Within RPBE, a sheet of Pb3SiC2 is found to have a density of states N(E) averaged over approximately EF ± 0.4 eV of 0.345 states/eV per atom.
orthorhombic intermetallic Fe2CoAu (Pmmm) was studied in GGA-PBEsol, where its volume equals 12.6 A^3/atom.
Within MACE-MPA-0 (machine-learned potential), CoAl2 (P2/m) is found to have a bulk modulus K of 141 GPa.
Within r²SCAN+rVV10, a 2D form of trigonal germanium monohydride (P-3m1) (3 layers) is found to have a cleaving energy of 0.19 J m⁻².
Within r²SCAN+D3(BJ)-ATM, the (100) surface of InGaAl2N4 (I-4) (11.4 Å film) is found to have a computed minimum direct band gap of 0.797 eV.
CoCuSi2 (Pmn21) was studied in GGA-PBEsol, where its computed band gap Eg equals 0.00 eV.
Substitutional Lu on the vanadium site (Lu(V)) in hexagonal Ca3VCAs2 (P-6m2) (1 in 4) was studied in MACE-MPA-0 (machine-learned potential), where its substitution energy E_sub equals -2.22 eV.
Within GGA-PBE, a neutral Sr interstitial (Sr(i)) in trigonal Ba2SrHfTi2O9 (P3m1) (30-atom cell, from the pure elements) is found to have a formation energy of 4.97 eV.
Within GGA-PBEsol, trigonal CrMoCN (P3m1) (remark: doubtful: it includes the strain energy of another functional's geometry) is found to have a ΔHf of -0.35 eV per atom.
The (110) surface of Co2GaSn (P4/mmm) (4.3 Å film) was studied in GGA-PBE, where its density of states N(E) averaged over approximately EF ± 0.2 eV equals 1.407 states/eV per atom, its spin polarization P close to the Fermi level equals -70.33 % and its largest local magnetic moment (spin contribution) equals 1.059 Bohr magnetons.
Within PET-OMat-S (machine-learned potential), a (11-20) slab of hexagonal MgIn2TiN4 (magnesium indium titanium nitride) (P-6m2) (7.0 Å film) is found to have an E_surf of 1.20 J m⁻².
Substitutional N on the O site (N(O)) (next to 3 Mg and 1 Zn) in rhombohedral ordered Mg0.5Zn0.5O (R3m) (under +3% of biaxial strain in the (0001) plane ({111} on the underlying cubic axes), 1 in 14) was studied in GGA-PBEsol, where its net μ_spin per cell equals 1 Bohr magnetons and its largest local magnetic moment (spin contribution) equals 0.634 Bohr magnetons.
tetragonal GeSi2N4 (I-42d) was studied in SevenNet-l3i5 (machine-learned potential), where its ΔHf equals -0.71 eV per atom.
A (11-20) slab of rhombohedral Sn2SiC (R3m) (3.8 Å film) was studied in LDA, where its E_surf equals 0.66 J m⁻².
Within GGA-PBE, a (10-10) slab of rhombohedral intermetallic MgAl (R-3m) (4.4 Å film) is found to have an average nearest-neighbor distance of 2.886 Å, a slab thickness between the outermost nuclei of 3.389 Å and a shortest interatomic contact of 2.876 Å.
Within LDA, the (11-20) surface of Ge5Si2C3 (R3m) (6.9 Å film) (remark: doubtful: it includes the strain energy of another functional's geometry) is found to have an E_surf of 0.98 J m⁻².